We ran DFT (PBEsol) on orthorhombic Ag3Sn (+2% biaxial strain in the (001) plane) and found that its lowest optical phonon at the zone centre (negative if imaginary) is 63.92 cm⁻¹.
When cinnabar HgTe is calculated with HSE06 hybrid DFT, the lowest optical phonon at the zone centre (negative if imaginary) is 16.51 cm⁻¹.
When tetragonal Zn4NiAu [P4/mmm, #123] is calculated with DFT (PBEsol), the lowest optical phonon at the zone centre (negative if imaginary) is 75.92 cm⁻¹.
When Ti4MoCu3 [P4mm] is calculated with DFT (PBEsol), the lowest optical phonon at the zone centre (negative if imaginary) is 67.46 cm⁻¹.
We ran r2SCAN meta-GGA on trigonal Al4As3Sb [P3m1, #156] and found that its lowest optical phonon at the zone centre (negative if imaginary) is 50.49 cm⁻¹, its mean lattice thermal conductivity at 300 K is 44.69 W/(m K), its lattice thermal conductivity across the c axis at 300 K is 51.89 W/(m K) and its mean lattice thermal conductivity at 300 K with a single isotope of each element is 45.24 W/(m K).
When tetragonal Al5P4Sb [I-4, #82] is calculated with DFT (PBEsol), the lowest optical phonon at the zone centre (negative if imaginary) is 111.7 cm⁻¹, the mean electronic relative permittivity is 9.274, the mean lattice thermal conductivity at 300 K is 24.88 W/(m K), the lattice thermal conductivity across the c axis at 300 K is 25.43 W/(m K), the lattice thermal conductivity along the c axis at 300 K is 23.77 W/(m K) and the mean lattice thermal conductivity at 300 K with a single isotope of each element is 25.08 W/(m K).
When tetragonal CdHfN2 [I41/amd, #141] (on the lattice of MgHfN2) is calculated with PET-OMat-S (machine-learned potential), the lowest optical phonon at the zone centre (negative if imaginary) is 82.43 cm⁻¹.
We ran rVV10 on orthorhombic S [Cmcm, #63] (at 4 GPa) and found that its lowest optical phonon at the zone centre (negative if imaginary) is 89.89 cm⁻¹.
When tetragonal Hf2Ti2O [P4/mmm, #123] (on the lattice of Hf2Zr2O) is calculated with DFT (PBEsol), the lowest optical phonon at the zone centre (negative if imaginary) is 100.2 cm⁻¹.
We ran PET-OMAD-S (machine-learned potential) on hexagonal Ru5Cu3 [P-6m2, #187] and found that its lowest optical phonon at the zone centre (negative if imaginary) is 59.01 cm⁻¹.
When Pb3CdSnTe5 [R3m] is calculated with PET-OMAD-S (machine-learned potential), the lowest optical phonon at the zone centre (negative if imaginary) is 32.19 cm⁻¹.
We ran PET-OMAD-S (machine-learned potential) on GaScIn2N4 [I4/mmm] (at 8 GPa) and found that its lowest optical phonon at the zone centre (negative if imaginary) is -67.32 cm⁻¹.
We ran DFT (PBEsol) on monoclinic InMoO4F [C2/m, #12] (at 3 GPa) and found that its lowest optical phonon at the zone centre (negative if imaginary) is 16.29 cm⁻¹, its mean electronic relative permittivity is 3.444 and its long-wavelength refractive index (mean over directions) is 1.856.
We ran DFT (PBEsol) on hexagonal LiBa2CuP2 [P-6m2, #187] and found that its lowest optical phonon at the zone centre (negative if imaginary) is 67.25 cm⁻¹, its mean lattice thermal conductivity at 300 K is 2.062 W/(m K), its lattice thermal conductivity across the c axis at 300 K is 1.968 W/(m K), its lattice thermal conductivity along the c axis at 300 K is 2.251 W/(m K) and its mean lattice thermal conductivity at 300 K with a single isotope of each element is 2.085 W/(m K).
We ran DFT (PBEsol) on RbClF [I4/mmm] and found that its lowest optical phonon at the zone centre (negative if imaginary) is 45.50 cm⁻¹, its mean electronic relative permittivity is 2.678, its long-wavelength refractive index (mean over directions) is 1.636 and its birefringence (extraordinary less ordinary index) is 0.448.
When HgSnSeTe [P3m1] is calculated with PET-OMat-S (machine-learned potential), the lowest optical phonon at the zone centre (negative if imaginary) is 14.50 cm⁻¹.
When trigonal LiTlZrF6 [P312, #149] (on the lattice of LiTlTiF6) is calculated with HSE06 hybrid DFT, the lowest optical phonon at the zone centre (negative if imaginary) is 51.88 cm⁻¹.
When trigonal InGa4BAs6 [P3m1, #156] is calculated with PET-MAD-S 1.6+D3(BJ) (machine-learned potential), the lowest optical phonon at the zone centre (negative if imaginary) is 36.62 cm⁻¹.
We ran DFT (PBEsol) on monoclinic Ga2Si2O7 [C2/m, #12] (on the lattice of Al2Si2O7) and found that its lowest optical phonon at the zone centre (negative if imaginary) is -114.2 cm⁻¹, its mean electronic relative permittivity is 3.413 and its long-wavelength refractive index (mean over directions) is 1.847.
We ran r2SCAN meta-GGA on monoclinic Cu2Al [C2/m, #12] and found that its lowest optical phonon at the zone centre (negative if imaginary) is 101.1 cm⁻¹.
When tetragonal Ca4La4IrRu [I4/mmm, #139] (+1% biaxial strain in the (001) plane) is calculated with HSE06 hybrid DFT, the lowest optical phonon at the zone centre (negative if imaginary) is -48.87 cm⁻¹.
We ran HSE06 hybrid DFT on cubic Pd7Cd [Fm-3m, #225] (+2.4% uniaxial strain along [110]) and found that its lowest optical phonon at the zone centre (negative if imaginary) is 80.89 cm⁻¹.
We ran PET-MAD-S 1.6 (machine-learned potential) on monoclinic Mg4CdZnSe6 [P2/m, #10] and found that its lowest optical phonon at the zone centre (negative if imaginary) is 42.38 cm⁻¹.
When tetragonal RbMg4P2As [P4/mmm, #123] (+3.6% uniaxial strain along [100], other dimensions held) is calculated with r2SCAN meta-GGA, the lowest optical phonon at the zone centre (negative if imaginary) is 20.76 cm⁻¹.